HISS gives YAgAl4Ge2 (11-20) (R-3m, rhombohedral) (4.2-Å-thick slab) a density of states within about 0.2 eV of the Fermi level of 0.416 states/eV per atom.
DFT (LDA) gives an Al_Sn center (next to 2 S and 4 Se) in ZrSn3S4Se4 (Cm, monoclinic) (substitution level 1/6) (remark: doubtful: it includes the strain energy of another functional's geometry) a substitution energy of -0.77 eV.
optB88-vdW predicts that CaAuAgIn (110) (F-43m, cubic) (9.8-Å-thick slab) has a work function of 3.47 eV.
hybrid DFT (HSE06) gives Mg4Pd6SnPb (C2/m, monoclinic) a calculated band gap of 0.00 eV.
DFT (LDA) predicts that the (001) surface of layered perovskite Sr2RuO4 (I4/mmm) (12.7 Å film) has a surface energy of 0.89 J/m2.
DFT (PBEsol) gives PdAl4Si (R-3m, rhombohedral) an energy of formation of -0.31 eV/atom.
hybrid DFT (HSE06) predicts that Ba2Mg4Te5S (C2, monoclinic) has a calculated band gap of 1.56 eV.
DFT (r2SCAN) predicts that Mg2Zn3S2Te3 (11-20) (R3m, rhombohedral) (4.2-Å-thick slab) has an electron affinity of 2.92 eV.
DFT (PBEsol) gives a V_Cu (q = 0) center in copper(I) chromite (Cmcm, orthorhombic) (relative to the pure elements, supercell of 32 atoms) a defect formation energy of 0.69 eV.
hybrid DFT (HSE06) gives a Sc_In (q = 0) center (site 2 of 2) in Sc5In2AlN8 (P2/m, monoclinic) (simulation box of 32 atoms) a calculated widest gap near the Fermi level of 2.051 eV and a calculated gap between filled and empty levels of 2.051 eV.
hybrid DFT (HSE06) gives calcium thiosilicate (001) (Fddd, orthorhombic) (11.2-Å-thick slab) an electron affinity of 2.94 eV.
hybrid DFT (HSE06) predicts that the (100) surface of Ta3Mo5 (I4mm) (4.5 Å film) has a work function of 4.57 eV.